{"formula": "H at an interstitial site in amorphous In-Si oxide (In:Si = 5:1 at. ratio)", "xc": "DD-PBE0", "remark": "a learned potential made the glass; the activation energy is too high, to judge by measurements on In-Ga-Zn oxides", "standard deviation over samples of the long-range migration barrier from the deepest site (charge +1) [eV]": 0.18}
{"formula": "H at an interstitial site in amorphous In-Hf-Zn oxide (In:Hf:Zn = 3:1:2 at. ratio)", "xc": "HSE06", "remark": "a learned potential made the glass; the activation energy is too high, to judge by measurements on In-Ga-Zn oxides", "standard deviation over samples of the long-range migration barrier from the deepest site (charge +1) [eV]": 0.20}